1. Mo3WS8 (Pmm2, #25), substitutional Cr on the Mo site (CrMo) (site 3 of 3), 16.7% Cr doping: PBE+D3(BJ) (remark: doubtful) lattice parameter a 3.137 angstrom, b lattice parameter 12.08 angstrom, lattice constant c 5.433 angstrom, average distance from the impurity site to the 6 nearest atoms 2.320 angstrom, ΔV_atom/V_atom -1.113 %